According to BEEF-vdW on rev-vdW-DF2 geometries, an ordered monolayer of the alcohol C10H5F17O (R-OH → RO* + ½ H2, R = 1H,1H,2H,2H-perfluorodecyl) on pristine W(110) (3.54 molecules per nm², 1 per cell) (remark: this kind of calculation missed its lab check; such changes were mostly too negative) has a work function difference (coated minus uncoated) of 0.04 eV.
According to ωB97M-V/C-PCM//B3LYP-D4, the silicon nitride wet-etch step in which aqueous HF with HCl breaks the Si-N bond of the model cluster Si(NHSiH3)2(OH)-NHSiH3 (3 further explicit waters, etchant at 1 mol/L, its parts already together, associative path) (remark: this method missed its lab check; in ωB97M-V/SMD it lies below a neighboring minimum, so is no barrier from that side) has a relative free energy of the second transition structure (H transfer) at 25 °C, with the sum of the isolated reactants set to zero of -14.0 kJ/mol.